According to PBE, Pt3Ga (space group Pm-3m) (on the lattice of Fe3Ga) has a DOS within ~0.2 eV of EF of 0.403 states/eV per atom and a mean carrier speed at the Fermi energy of 4.914 10⁵ m/s. At the PBE level, Mo2NiP (space group No. 12) shows a volume of 13.2 Å3/atom. According to PBEsol, Ga2AlSb3 (space group No. 20) has a bulk modulus of 53 GPa. At the GLLB-SC level, ordered Sn0.2Ge0.1Si0.7 (space group No. 8) ((010) biaxial strain, ε = +1%) shows an electron effective mass of 0.27 m_0.